Calculated properties

## Sr$_{3}$Cu$_{3}$(PO$_{4}$)$_{4}$ (space group #14)
r²SCAN+U results
energy of formation: -2.53 eV per atom

## YScCu (space group Pnma)
r2SCAN results
plasma frequency: 1.91 eV
rms Fermi velocity: 2.24 ×10⁵ m/s
resistivity times mean free path: 33.1 ×10⁻¹⁶ Ω m²
lowest plasma frequency: 1.45 eV
highest plasma frequency: 2.55 eV
resistivity times mean free path along best axis: 19.3 ×10⁻¹⁶ Ω m²

## Nb4FeSi3 (space group I4/mcm)
r2SCAN results
states at the Fermi level: 0.36 per eV per atom

## BaInF5 (space group Immm)
r²SCAN shifted to the HSE06 gap results
refractive index at 589 nm (along a): 1.42
refractive index at 589 nm (along b): 1.41
refractive index at 589 nm (along c): 1.43

## CaPd$_{6}$Bi$_{6}$ (space group #71)
r2SCAN results
absorption of a small sphere in water (400 to 700 nm): 17 μm²/μm³
absorption of a small sphere in water (700 to 1350 nm): 4.5 μm²/μm³

## NaInPo$_{2}$ (space group #140)
r²SCAN+SOC results
r2SCAN gap with the coupling: 0.13 eV

## Ag$_{4}$GeO$_{4}$ (space group #2)
r2SCAN results
mean Bader basin volume (Ag): 18.3 Å³
mean Bader basin volume (Ge): 7.7 Å³
mean Bader basin volume (O): 12.5 Å³

## MgCr$_{2}$Pd$_{9}$ (space group #123)
r2SCAN results
resistivity times mean free path along worst axis: 17.2 ×10⁻¹⁶ Ω m²

## La$_{2}$IrGa$_{12}$ (space group #125)
r2SCAN results
mean Bader charge (La): 1.43 e
mean Bader charge (Ir): -1.45 e
mean Bader charge (Ga): -0.12 e

## Na3PtH4 (space group Cmcm)
r2SCAN results
mean Bader basin volume (Na): 10.6 Å³
mean Bader basin volume (Pt): 34.2 Å³
mean Bader basin volume (H): 11.8 Å³

## LiTaO$_{3}$ (space group #160)
r²SCAN shifted to the HSE06 gap results
refractive index at 589 nm (across c): 2.05
refractive index at 589 nm (along c): 1.97
experiment: LiTaO3 (R3c): refractive index = 2.175 (at 550 nm, in the basal plane, 300 K), refractive index = 2.18 (at 550 nm, along c, 300 K)

## Ce2CoIn8 (space group P4/mmm)
r2SCAN results
interband ε2 (0.5 eV): 71
interband ε2 (0.75 eV): 50
interband ε2 (1 eV): 46
interband ε2 (1.25 eV): 40
interband ε2 (1.5 eV): 33
interband ε2 (2 eV): 25

## Nb3V5Ir4B8 (space group Pm)
r2SCAN results
electrons per atom (filled shells, B 2p): 2.6
band centre from the Fermi level (filled shells, B 2p): -4.87 eV

## Ag3RuF7 (space group No. 8)
r2SCAN results
field gradient Vzz (Ru): 19.0 ×10²¹ V/m²
field gradient's asymmetry (Ru): 0.24
quadrupole coupling size (Ru): 211 MHz
highest NQR line (Ru): 62.6 MHz

## AsTe (space group #2)
r²SCAN+rVV10 results
bulk over shear modulus: 1.88
longitudinal sound speed: 2.40 km/s
transverse sound speed: 1.34 km/s
mean sound speed: 1.49 km/s
Debye temperature: 141 K
minimum lattice thermal conductivity: 0.28 W/(m K)

## Cs$_{3}$CaCd$_{2}$F$_{9}$ (space group #164)
r2SCAN results
mean electron mass: 0.53 electron masses

## KEu(CO$_{3}$)$_{2}$ (space group #15)
r2SCAN results
effective density of valence states at 300 K: 8e+19 per cm³
distance to the next valence band of its spin: 0.05 eV
distance to the valence top of the other spin: 0.30 eV

## β-U$_{3}$O$_{8}$
r²SCAN+U results
bulk modulus: 154 GPa

## Y$_{3}$Au$_{2}$Ga$_{7}$ (space group #65)
r2SCAN results
permittivity at 633 nm (ε1): -4.9
permittivity at 633 nm (ε2): 23

## PbCo$_{2}$(HPO$_{4}$)(PO$_{4}$)(OH)·H$_{2}$O (space group #11)
r²SCAN+U results
effective density of valence states at 300 K: 9.5e+20 per cm³
distance to the next valence band of its spin: 0.06 eV
distance to the valence top of the other spin: 0.00 eV

## TlNpGeO$_{5}$ (space group #15)
r2SCAN results
electron mass (at 4° from c): 5.1 m_e
electron mass (at 4° from the normal to the bc plane): 7.7 m_e
electron mass (along b): 23 m_e

## Fr$_{2}$IF (space group #129)
r²SCAN+SOC results
valence spin splitting: 0.00 meV
valence spin splitting coefficient α: 0.00 eV Å
conduction spin splitting: 0.00 meV
conduction spin splitting coefficient α: 0.00 eV Å

## Cs$_{2}$K$_{3}$NiAs$_{2}$ (space group #194)
r²SCAN+rVV10 shifted to the HSE06 gap results
refractive index at 589 nm (across c): 2.26
refractive index at 589 nm (along c): 2.70

## Cs3Pb2NpS6 (space group C2/m)
r²SCAN+rVV10 shifted to the HSE06 gap results
refractive index at long wavelengths: 2.49
electronic permittivity: 6.21
refractive index at 589 nm: 2.79
birefringence at long wavelengths: 0.248
birefringence at 589 nm: 0.503
onset of direct absorption at 1 per μm: 1.64 eV